We ran r2SCAN meta-GGA on Hf₂CrMn (Fm3̄m, no. 225) (-3% axial strain in the [111] direction) and found that its net magnetic moment μ is 0.70 Bohr magnetons per atom.
We ran r2SCAN meta-GGA on V₂FeIr₃ (Cmmm, no. 65) (remark: doubtful) and found that its net magnetic moment μ is 0.12 Bohr magnetons per atom.
When Sc₂MnNi (P4/mmm, no. 123) is calculated with r2SCAN meta-GGA, the net magnetic moment μ is 0.86 Bohr magnetons per atom.
When RaSrCaFeS₆ (F4̄3m, no. 216) (AFM stacking of FM (111) layers) is calculated with HSE06 hybrid DFT, the net magnetic moment μ is 0.00 Bohr magnetons per atom.
We ran mBEEF on ErPdO₂ (R3̄m, no. 166) and found that its net magnetic moment μ is 0.78 Bohr magnetons per atom.
We ran r2SCAN meta-GGA on W2MoCrN4 (P-6) (remark: doubtful) and found that its net magnetic moment μ is 0.19 Bohr magnetons per atom.
We ran r2SCAN meta-GGA on α-MnMoO4-type chromium vanadate (external pressure of 3 GPa) and found that its net magnetic moment μ is 0.50 Bohr magnetons per atom.
We ran BEEF-vdW on FeAu₇ (Fm3̄m, no. 225) and found that its net magnetic moment μ is 0.39 Bohr magnetons per atom.
We ran DFT (PBEsol) on NiRhPdGa (F-43m) (+2% biaxial strain in the (001) plane) and found that its net magnetic moment μ is 0.21 Bohr magnetons per atom.
We ran DFT-LDA on PuPd₂Si₂ (I4/mmm, no. 139) and found that its net magnetic moment μ is 0.00 Bohr magnetons per atom.
When Ni₂Co₃In₃ (P6̄2m, no. 189) is calculated with DFT (PBEsol), the net magnetic moment μ is 0.49 Bohr magnetons per atom.
We ran SOGGA on FeIr6Al (P4/mmm) (spins parallel) (remark: doubtful) and found that its net magnetic moment μ is 0.30 Bohr magnetons per atom.